DFT results

With DFT-r2SCAN, we obtain for base-centered orthorhombic (BCO) NiTi ((001) in-plane biaxial strain of -1.5%) a largest Ni–ligand distance in the first coordination shell of 2.854 Å and a (001) out-of-plane strain of 1.662 %.

Calculations on wolframite-type NiMoO4 (P2/c) ((010) in-plane biaxial strain of -2%) with DFT-HSE06 (remark: not the ground state) yield a largest Ni–ligand distance in the first coordination shell of 2.121 Å and a (010) out-of-plane strain of 2.002 %.

Calculations on Co2NiSi3P6 (C2) ((010) in-plane biaxial strain of -2.4%) with DFT-r2SCAN yield a largest Ni–ligand distance in the first coordination shell of 2.165 Å and a (010) out-of-plane strain of 3.221 %.

Calculations on TiTaNi2Al4 (Pmm2) (-1% uniaxial strain along [001]) with DFT-r2SCAN yield a largest Ni–ligand distance in the first coordination shell of 2.906 Å and an average lateral strain of 0.298 %.

With DFT-r2SCAN, we obtain for V5Ni (P2/m) ((001) in-plane biaxial strain of +1.5%) a largest Ni–ligand distance in the first coordination shell of 3.041 Å.

Calculations on LaNiO3 (Imma) with DFT-r2SCAN yield a largest Ni–ligand distance in the first coordination shell of 1.926 Å.

With DFT-r2SCAN, we obtain for MgHg3RhNi (C2/m) (P = 8 GPa) a largest Ni–ligand distance in the first coordination shell of 2.863 Å and a relative volume variation of -7.011 %.

With DFT-r2SCAN, we obtain for NbNi4Ga (C2/m) ((010) in-plane biaxial strain of +2%) a largest Ni–ligand distance in the first coordination shell of 2.807 Å and a (010) out-of-plane strain of -2.935 %.